First-principles data

F6 Ga1 Y1 (001) in #225 (film 12.2 angstroms in thickness) was studied in HISS, where its valence band maximum below the vacuum level equals 11.0 eV. LiCrSe2 in R-3m was studied in PBEsol+U+SOC, where its hole effective mass m_h* harmonically averaged over directions equals 0.542 mₑ, its maximum local spin moment equals 3.333 Bohr magnetons and its maximum absolute local orbital moment equals 0.004 Bohr magnetons. A neutral H interstitial in Pb3CdSSe3 in P1 (32-atom cell) was studied in r²SCAN, where its maximum change in position of a host atom equals 0.466 Å. Within HSE06, O-site H (next to 1 Ti) in Ba3 O9 Ti2 Zr1 in #38 (site fraction 1/18) (remark: doubtful: it includes the strain energy of another functional's geometry) is found to have a ΔE_sub of 4.8 eV. The neutral Rh vacancy in Ga1 Rh1 Zr4 in #97 (24 atoms/cell) was studied in r²SCAN, where its mean radial displacement of the defect's first coordination shell (positive outward) equals 0.006 Å and its maximum change in position of a host atom equals 0.030 Å. O4 Pt1 Ru1 (010) in #14 (film 6.7 angstroms in thickness) was studied in TM, where its DOS within ~0.2 eV of E_F equals 0.796 states/eV per atom. Within HSE06, CaPbGeO4 in Fdd2 (remark: doubtful) is found to have an electron effective mass m* of 1.34 mₑ. Pd1 Pt1 Sb2 in #164 was studied in r2SCAN+SOC, where its DOS within ~0.4 eV of E_F equals 0.472 states/eV per atom. Within PBEsol, a (001)-oriented film of In1 Te4 Y5 (~9 Å thick, indexed on the ordered crystal's axes, outermost In replaced by Tl) is found to have an average nearest-neighbour interatomic distance of 2.967 Å, a distance between the outermost atomic planes of 6.439 Å and a distance from a substituent to the closest unsubstituted atom of the slab of 2.995 Å. A neutral P-on-Rh antisite in Mo1 P1 Rh1 in #62 (24-atom host supercell, chemical potentials taken from the elemental phases) was studied in r2SCAN+SOC (remark: doubtful: it includes the strain energy of another functional's geometry), where its energy of formation equals 3.6 eV. Ag substituting for Ru in Ru2CoAl3 in P-3m1 (1 in 12) was studied in HSE06 (remark: doubtful), where its ΔE_sub equals 0.9 eV. Within r²SCAN, the neutral Ge vacancy in Al4 Ge2 Rh1 Y1 in #166 (32 atoms/cell) is found to have a mean radial displacement of the defect's first coordination shell (positive outward) of 0.000 Å and a maximum change in position of a host atom of 0.088 Å. Within PBEsol, the neutral Ta vacancy (3-fold site) in ordered Ta₀.₅Nb₀.₅C in #157 (36 atoms/cell) is found to have a DOS within ~0.4 eV of E_F of 0.431 states/eV per atom. A neutral Pd vacancy (site 1 of 6) in Pd15AuIn4 in P4/mmm (40-atom cell, from the pure elements) was studied in PBEsol, where its energy of formation equals 1.2 eV. Zn-site Fe in Ba2 O3 Zn1 in #15 (site fraction 1/4) was studied in r2SCAN+rVV10, where its ΔE_sub equals 0.7 eV. Within HSE06, Ba-site Ca (4-fold site) in Ba3 Sb3 Y1 in #15 (site fraction 1/12) is found to have a ΔE_sub of 0.4 eV. ordered In₀.₅Ga₀.₅As (010) in #26 (film 21.6 angstroms in thickness) was studied in r²SCAN, where its E_vac − E_CBM equals 4.3 eV. Within r²SCAN, Fe2 Mn2 Ni5 Pd1 in #47 is found to have a DOS within ~0.4 eV of E_F of 0.713 states/eV per atom, a spin polarisation in the vicinity of the Fermi level of -44.14 %, a G_VRH of 71.44 GPa, an E_Hill of 188.5 GPa, a maximum zone-centre phonon frequency ω_max of the modelled cell of 283.1 cm^-1 and a maximum local spin moment of 3.688 Bohr magnetons. Ag8 Au1 (100) in #139 (film 12.9 angstroms in thickness) was studied in vdW-DF, where its work function equals 4.0 eV. Within r²SCAN, Nb7 Ti1 (100) in #139 (film 9.2 angstroms in thickness) is found to have a work function of 4.6 eV. Au1 Mn3 N1 in #221 was studied in r²SCAN (remark: not the ground state), where its DOS within ~0.4 eV of E_F equals 0.257 states/eV per atom, its spin polarisation in the vicinity of the Fermi level equals -19.46 % and its maximum local spin moment equals 3.467 Bohr magnetons. Within WC, Zn-site Cd in O5 Si1 Ti1 Zn1 in #9 (site fraction 1/4) is found to have a theoretical widest band gap in the vicinity of the Fermi level of 2.869 eV and a theoretical HOMO-LUMO gap of 2.869 eV. Within PBEsol, Fe1 Hf1 Mn1 Si2 (100) in #119 (film 3.7 angstroms in thickness) is found to have a net magnetic moment μ of 0.6 μB/atom. Al substituting for Sb in rhombohedral Sb in R-3m (1 in 32) was studied in LDA, where its DOS within ~0.4 eV of E_F equals 0.259 states/eV per atom. Co1 Fe1 Ni2 in #6 was studied in PBEsol (remark: doubtful: it relaxed to a cell whose proportions differ from the given one's by over 8%), where its DOS within ~0.4 eV of E_F equals 1.099 states/eV per atom, its spin polarisation in the vicinity of the Fermi level equals -50.55 % and its maximum local spin moment equals 2.614 Bohr magnetons. Within PET-MAD-S 1.6 (machine-learned potential), Ag4 Ga1 Mg4 Zn7 in #12 (closely spaced dopants) is found to have an energy of the pair relative to the two isolated defects of -0.025 eV. Within optB88-vdW, Nb substituting for Hf in HfTe3 in P21/m (1 in 8) is found to have a DOS within ~0.4 eV of E_F of 0.314 states/eV per atom. Within HSE06, the neutral Mg vacancy in In2 La1 Mg1 Zn1 in #119 (25-atom host supercell, chemical potentials taken from the elemental phases) (remark: doubtful: it includes the strain energy of another functional's geometry) is found to have an energy of formation of 0.5 eV. B11 TiAg (101) (film 10.8 angstroms in thickness) was studied in rMS-RPBEl (remark: doubtful: it includes the strain energy of another functional's geometry), where its surface formation energy equals 1.7 J/m^2. Hg1 S3 Zn2 (112̄0) in #160 (film 7.8 angstroms in thickness) was studied in mBEEF, where its valence band maximum below the vacuum level equals 6.4 eV. Within vdW-DF3-opt1, Ba1 Ca1 Sb1 (100) in #129 (film 7.4 angstroms in thickness) is found to have a surface formation energy of 0.6 J/m^2. Within HISS, a (100)-oriented film of Ag1 O4 V1 Zn1 (thickness ≈ 8 Å) is found to have a valence band maximum below the vacuum level of 8.4 eV.